Calculated properties

ZrSnSe$_4$ (P2/m) by LDA -> lowest zone-center optical phonon frequency (negative if imaginary) 38.15 cm^-1
NbW$_2$Mo (Imm2) by PET-OMAD-S (machine-learned potential) -> lowest zone-center optical phonon frequency (negative if imaginary) 143.0 cm^-1
LaPd$_2$Zn (P6$_3$/mmc) by MACE-MPA-0 (machine-learned potential) -> lowest zone-center optical phonon frequency (negative if imaginary) 48.90 cm^-1
Ga$_2$Al$_3$As$_4$Sb (R3m) by PET-OMAD-S (machine-learned potential) -> lowest zone-center optical phonon frequency (negative if imaginary) 39.31 cm^-1
PdNiGeSi (Pmn2$_1$) by SevenNet-0 (machine-learned potential) (remark: doubtful: it relaxed to a cell whose proportions differ from the given one's by over 8%) -> lowest zone-center optical phonon frequency (negative if imaginary) 72.07 cm^-1
CoCuGa3 (P3m1) by SevenNet-0 (machine-learned potential) -> lowest zone-center optical phonon frequency (negative if imaginary) 91.10 cm^-1
WGeSi (I4mm) by PET-OMAD-S (machine-learned potential) -> lowest zone-center optical phonon frequency (negative if imaginary) 183.2 cm^-1
graphite (carbon) (P6$_3$/mmc), two-dimensional structure, 4L by rev-vdW-DF2 -> lowest zone-center optical phonon frequency (negative if imaginary) 19.90 cm^-1
PtAg$_3$Cu$_4$ (R3m) by PET-OMat-S (machine-learned potential) -> lowest zone-center optical phonon frequency (negative if imaginary) 29.13 cm^-1
In2SeS (P-3m1) by PBE+D3(BJ) -> lowest zone-center optical phonon frequency (negative if imaginary) 19.81 cm^-1
NbMo (P2/m) by MACE-MPA-0 (machine-learned potential) -> lowest zone-center optical phonon frequency (negative if imaginary) 120.3 cm^-1
CoCu3 (C2/c) by MACE-MPA-0 (machine-learned potential) -> lowest zone-center optical phonon frequency (negative if imaginary) 113.4 cm^-1
Ta$_6$C$_5$Si (C2/m) by PET-OMAD-S (machine-learned potential) -> lowest zone-center optical phonon frequency (negative if imaginary) 32.59 cm^-1
InGaAlN$_3$ (Cm) by PBEsol -> lowest zone-center optical phonon frequency (negative if imaginary) 130.1 cm^-1, average high-frequency dielectric constant 6.134
NbV$_2$Si$_6$ (C222) by PET-OMAD-S (machine-learned potential) -> lowest zone-center optical phonon frequency (negative if imaginary) 157.6 cm^-1
Y$_2$ClF (R3m) by PET-MAD-S 1.6 (machine-learned potential) -> lowest zone-center optical phonon frequency (negative if imaginary) 72.21 cm^-1